First-principles data

## TiNbO4 in Cmmm, (100) surface, 9.9 Å film
DFT-PBEsol results
average nearest-neighbour interatomic distance: 1.918 Å
slab thickness between the outermost nuclei: 9.114 Å
minimum atomic pair distance r_min: 1.815 Å

## tetragonal WSi2 in I4/mmm, (110) surface, 4.5 Å film
DFT (LDA) results
near-Fermi-level density of states (DOS, window half-width ≈ 0.2 eV): 0.707 states/eV per atom

## (11-20)-oriented rhombohedral C2 Si1 W1 surface in R3m, 7.8 Å thick film
DFT-PBE results
specific surface energy: 1.91 J/m2

## (010)-oriented orthorhombic B2 Co1 Ni1 surface in Amm2, 5.7 Å thick film
DFT-PBE results
workfunction: 4.84 eV